First-principles data

Formula  Space group  Case  Functional  Four-phonon contribution to the total scattering rate of heat-carrying phonons at 300 K (BTE, r2SCAN) [%]  κ-weighted median phonon MFP (r2SCAN, BTE, 300 K) [nm]
Fe(OH)F  R3m  temperature: 300  r²SCAN+rVV10  18.1  12.7